Simulation summary

crystal; symmetry; system; theory; remark; result; experimental value
Fe5O6; P2_1; gap: own, wavelength: 589, thickness: 30; r2SCAN+U with independent particles and r2SCAN+U's gap; -; "spread of the absorption onset energy E_onset between polarisations 0.00 eV; absorption coefficient at 589 nm 3.84 per μm; theoretical maximum solar cell efficiency for a film 30 nm thick 13.5 %; high-frequency dielectric constant ε∞ in the independent-particle approximation 6.46"; -
PtGeO4; P2/m; -; hybrid HSE06, at 300 K with vibrations; -; V(300 K) from first-order QHA with HSE06 10.08 Å3/atom; -
Pt2IrO6; P4_2/mnm; -; r2SCAN; -; magnetic moment per atom 0.00 μB/atom; -
InS; R3m; start: r²SCAN; G₀W₀@r2SCAN; -; "minimum direct G0W0 band gap (r2SCAN starting point) 1.82 eV; lowest direct bandgap relative to the fundamental bandgap (one-shot GW from r2SCAN) 0.00 eV"; InS (β, orthorhombic): smallest direct gap 2.58 eV
Hf3In2P2; R-3m; (10-14) surface; r2SCAN; -; vacuum work function 3.73 eV; -
Bi3Ir8Sb5Se5S3; R3; -; r2SCAN; -; magnetic moment per atom 0.00 μB/atom; -
KCdInAs2; Pnma; -; HSE06+D3; -; mean atomic volume 26.5 Å3/atom; -
Ta4WPd3Se; P4/nmm; -; r2SCAN; -; E_form -0.39 eV/atom; -
NiPdS3; P21/m; -; r2SCAN+rVV10; -; E_form -0.33 eV/atom; -
BaHfTe3; Pnma; -; HSE06; -; computed smallest valence-to-conduction band separation at the same k-point 0.35 eV; -
Ba2Sr3P3H; C2/m; -; r2SCAN; -; "theoretical density 4.02 g cm⁻³; energy relative to the most stable decomposition products 10 meV per atom; cohesive energy Ec 3.61 eV/atom"; -
Y4Si3H4Br4F10; P-1; -; r2SCAN with independent particles and HSE06's gap, at long wavelengths; -; "IPA birefringence Δn(0) in the static limit 0.090; long-wavelength refractive index (IPA) 1.74"; -
Ni2SiO4; Fd-3m; temperature: 300; Boltzmann equation in r2SCAN+U; without scattering by spins; "average κ_lat (r2SCAN+U, 300 K) 28.1 W/mK; minimum over directions of the lattice thermal conductivity κl at 300 K from Boltzmann transport using r2SCAN with a Hubbard U correction 28.06 W/mK; ratio of κph along the most conductive direction to that along the least conductive (300 K, Boltzmann equation, r²SCAN+U) 1.00"; -
La5Bi2O6; I4/mmm; -; r2SCAN; -; mean atomic volume 22.9 Å3/atom; -
inverse spinel Mg2SnO4; Imma; bands: hse06, direction: fastest, kelvin: 300, field: 100, length: 50; ensemble Monte Carlo (on r2SCAN's valleys corrected by HSE06); -; "average electron velocity over the first 50 nm at 100 kV/cm 1.16 10⁷ cm/s; electron drift mobility in the field direction from Monte Carlo simulation 280 cm2/V·s"; -
ZnGa2ON2; P3m1; -; HSE06; -; computed E_gap 1.86 eV; -